First-principles data

Calculations on the (001) surface of Pt2Ni5 [I4/mmm] (12.0 Å film) with SevenNet-l3i5 (machine-learned potential) yield a surface formation energy of 1.66 J/m^2.
Calculations on neutral Sb_In in Ni₆In₂BiSb [#187] (30-site supercell) with DFT-LDA yield a density of electronic states g(E) within roughly 0.4 eV on either side of the Fermi level of 0.595 states/eV per atom.
Calculations on Cu_Ru in YRu₄P₂ [#136] (substitution level 1/16) with r²SCAN+rVV10 yield a substitution energy E_sub of 0.53 eV.
With r2SCAN meta-GGA, we obtain for neutral V_Sb in elpasolite Cs₂NaSbCl₆ (40-site supercell) a maximum spin magnetic moment on a single atom of 0.199 μ_B.
Calculations on neutral V_H (site 2 of 2) in Sc₂H₂ClBr₃ [#156] (32-site supercell) with DD-r²SCANH yield a calculated widest gap in the density of states around E_F of 2.217 eV, a calculated highest occupied to lowest unoccupied eigenvalue gap of 1.776 eV, a net spin magnetic moment per cell of 1 μ_B and a maximum spin magnetic moment on a single atom of 0.140 μ_B.
With HSE06 hybrid DFT, we obtain for a 2D sheet of ordered NiSe₁.₅S₀.₅ an electron affinity χ of 4.89 eV.
With PET-MAD-S 1.6 (machine-learned potential), we obtain for ScAgCrWO₈ [#119] an energy of mixing ΔE_mix (reference states: ScAgCr₂O₈ and ScAgW₂O₈, both in space group I-4m2) of 33.39 meV atom⁻¹.
With PBEsol+D3(BJ), we obtain for lithium arsenide(0001) surface [#194] (t_film = 15.6 Å) an electron affinity χ of 1.85 eV.
Calculations on neutral V_S (next to 2 Mo and 1 W) in WMoSTe₃ [#6] (24-site supercell, all Δμ = 0 relative to the elemental phases) with rVV10 yield an E_form of 3.62 eV.
With HSE06 hybrid DFT, we obtain for the (100) surface of YbAu3 [Pmmn] (7.4 Å film) (remark: doubtful: it includes the strain energy of another functional's geometry) a surface formation energy of 0.68 J/m^2.
Calculations on Pd₆Al₅(001) surface [#71] (t_film = 6.4 Å) with DFT (PBEsol) (remark: doubtful) yield a density of electronic states g(E) within roughly 0.2 eV on either side of the Fermi level of 0.400 states/eV per atom.
With r²SCAN+rVV10, we obtain for Sc₄FeGa₃ [#123] a density of electronic states g(E) within roughly 0.2 eV on either side of the Fermi level of 0.316 states/eV per atom.
With DFT (PBEsol), we obtain for barium monoaluminate [#40] an incompressibility of 88 GPa.
With DFT (PBEsol), we obtain for DyFe₄Si₂(100) surface [#136] (t_film = 10.4 Å) a work function of 4.56 eV.
With SevenNet-0+D3(BJ) (machine-learned potential), we obtain for orthorhombic lead zirconium oxide a formation energy per atom of -2.52 eV atom⁻¹.
With PET-OMat-S (machine-learned potential), we obtain for neutral V_K in KMg₂Cd₂As₃ [#166] (32-site supercell, all Δμ = 0 relative to the elemental phases) an E_form of 1.95 eV.
Calculations on In₃GaP₃Sb [#38] with mBEEF (remark: doubtful: it includes the strain energy of another functional's geometry) yield a formation energy per atom of -0.27 eV atom⁻¹.
With PBEsol+DMFT, we obtain for neutral P_Ni (12-fold site) in FeNi₃P₂ [#15] (24-site supercell) a maximum PM-phase persistent d-shell moment of 0.210 μ_B and a maximum short-time (τ = 0) d-shell moment of 1.687 μ_B.
With TM, we obtain for the (100) surface of Li2BaAs2 [I4/mmm] (6.7 Å film) an ionisation energy of 2.81 eV.
With r2SCAN meta-GGA, we obtain for neutral Pd_Pt (4-fold site) in Ca₂Pt₃PdGe₄ [#115] (30-site supercell) an average outward breathing displacement of the defect's nearest neighbours of 0.006 Å and a largest displacement of a host atom of 0.012 Å.
With r²SCAN-L, we obtain for Rh₁₅Ir₂Pt₁₉ [#8] (short dopant–dopant distance) a density of electronic states g(E) within roughly 0.4 eV on either side of the Fermi level of 1.554 states/eV per atom.
With r2SCAN meta-GGA, we obtain for P_C (site 5 of 5) in Si₆C₅Ge [#6] (10% P substitution) a density of electronic states g(E) within roughly 0.4 eV on either side of the Fermi level of 0.113 states/eV per atom.
Calculations on neutral Hᵢ in Pt₇Cu₅ [#25] (36-atom host supercell, Cu-rich regime) with PET-OMat-S (machine-learned potential) yield an E_form of 0.30 eV.
With HISS, we obtain for LaAgSi [Cmcm] a mean atomic volume of 23.6 Å³ per atom.